Computed values

Within r2SCAN+rVV10, VScCO2 in P3m1 is found to have a ρ of 4.21 g/cm³, an energy relative to the most stable decomposition products of 700 meV per atom and an atomization energy per atom of 6.39 eV per atom.
ScLi2 in P6/mmm was studied in PBE, where its ρ equals 1.53 g/cm³, its energy relative to the most stable decomposition products equals 212 meV per atom, its atomization energy per atom equals 2.23 eV per atom and its N(EF) equals 1.10 per eV per atom.
Co3Cs2S4 in Ibam was studied in r²SCAN, where its ρ equals 4.29 g/cm³, its energy relative to the most stable decomposition products equals -59 meV per atom and its atomization energy per atom equals 3.90 eV per atom.
Tl3MnZr5 in P6_3/mcm was studied in r²SCAN, where its ρ equals 9.41 g/cm³, its energy relative to the most stable decomposition products equals 77 meV per atom, its atomization energy per atom equals 4.32 eV per atom and its N(EF) equals 0.89 per eV per atom.